Simulation summary

cubic Cd3HgS4 (space group P-43m)
functional: r²SCAN+rVV10 with HSE06 band edges
depth of the n-type pinning level below E_C: -0.49 eV

GdP5 (space group P21/m), (100) surface, ending in half a plane of Gd over 3 P, 2 P, 2 P, 3 P, 2 Gd and 3 P
functional: DFT-r2SCAN
magnetization integrated within the sphere around each topmost Gd atom: 6.98 Bohr magnetons

NiAl2O4 (space group P4122), neutral Ni vacancy, Ni-rich
functional: r²SCAN+U
ΔE_f: 4.54 eV

hexagonal RhTe2Zr6 (space group P-62m), single manganese impurity atom
functional: DFT-r2SCAN
remark: it replaces Rh
enthalpy of solution at saturation: 0.18 eV
solute-induced volume change: 0.2 Å³ per solute atom
magnetic moment m of the solute: 3.0 Bohr magnetons